First-principles data

1. the reaction CH3N(C)CH(O)CHN(C)CH3* → CH3N(C)CHCHO* + CH3NC* on Co(0001): rev-vdW-DF2 transition-state C–N bond length for the bond being broken 1.82 Å, TS imaginary mode frequency with a frozen slab (absolute value) 384 cm^-1, net QTAIM charge on the adsorbate in the transition state -1.25 e, ZPE correction to the forward barrier -0.07 eV
2. CH3N* → CH3* + N* on η2-CuAl(001) (Al/Cu-terminated, axis convention b < c < a): rev-vdW-DF2 transition-state C–N bond length for the bond being broken 2.09 Å, TS imaginary mode frequency with a frozen slab (absolute value) 565 cm^-1, net QTAIM charge on the adsorbate in the transition state -1.78 e, ZPE correction to the forward barrier -0.11 eV